Ge on Si's site next to P on Si's site in alpha-quartz SiO2 [P3221] (charge +1, atom: O with 1 P at 1.53 Å and 1 Ge at 1.80 Å, 1.5 Å from the defect) was studied in DFT (r2SCAN), where its Bader charge of O (ground state) equals -1.46 e and its change in the Bader charge of O (from the perfect crystal) equals 0.17 e.

Within r2SCAN on r2SCAN+rVV10 geometries, a surface O atom (bonded to 3 Hf; 2.5 Å below the surface's top heavy atom; one of 3 alike) of bare, unpassivated (-111) surface of the monoclinic polymorph of HfO2 is found to have a Bader charge of O (ground state) of -1.29 e and a Bader charge of O (with the core hole, counting its charge) of -0.79 e.

Within r2SCAN on r2SCAN+rVV10 geometries, a surface O atom (bonded to Cl of the adsorbate; accepting an H bond from O; 0.3 Å below the adsorbate-free surface's top heavy atom) beside reacted ClF3 (split into ClFO (with O from the slab, with no bond to the surface) and 2 × F (on Al)) on amorphous Al2O3 with 7.2 OH groups/nm² (coverage 0.90 per nm²) (remark: one small patch, and a learned potential made the glass; the surface is metastable, as it has a lower form; other products may be lower) is found to have a Bader charge of O (ground state) of -0.83 e.

The Ru_Zr defect in m-zirconium oxide (charge -2, atom: O with 3 Zr at 2.07 to 2.13 Å, 2.9 Å from the defect) was studied in DFT (r2SCAN), where its Bader charge of O (ground state) equals -1.31 e and its change in the Bader charge of O (from the perfect crystal) equals 0.05 e.

Within r2SCAN on r2SCAN+rVV10 geometries, a surface O atom (bonded to Ga, and to W of the adsorbate; 0.2 Å below the adsorbate-free surface's top heavy atom) beside intact adsorbed WF6 on bare amorphous InGaZnO4 (coverage 0.86 per nm²) (remark: one small patch, and a learned potential made the glass; partly dissociated, with a bond stretched by over 18%; a bond of the surface opens) is found to have a Bader charge of O (ground state) of -1.02 e and a Bader charge of O (with the core hole, counting its charge) of -0.65 e.

an extra O atom in amorphous WSi2 (in one cell, at the most stable site, with nearby atoms Si 1.68, Si 1.71, W 2.28 Å away) was studied in DFT (r2SCAN) (remark: a learned potential made the glass), where its Bader charge of O equals -1.62 e, its rough partial volume of O equals 12.9 Å³ and its largest displacement of a host atom (one of Si) equals 1.41 Å.

Within DFT (r2SCAN), the (Al_Zn–V_Zn) defect complex in ZnO (zinc(II) oxide) (charge -1, atom: O with 3 Zn at 1.88 to 1.89 Å, 2.2 Å from the defect) is found to have a Bader charge of O (ground state) of -1.24 e and a change in the Bader charge of O (from the perfect crystal) of 0.03 e.